Simulation summary

Compound & Space group & Functional & ω$_p$ [eV] & RMS Fermi velocity [×10⁵ m/s] & ρ·λ [×10⁻¹⁶ Ω m²] & Minimum plasma frequency [eV] & Largest intraband plasma frequency [eV] & ρλ product along the best axis [×10⁻¹⁶ Ω m²] \\
\hline
Sr2Ni3Al9 & C2/c & r²SCAN & 2.96 & 5.31 & 31.5 & 1.92 & 3.36 & 24.9 \\
ScNbRu2 & P4/mmm & r²SCAN & 3.85 & 6.26 & 21.9 & 3.38 & 4.06 & 20.2 \\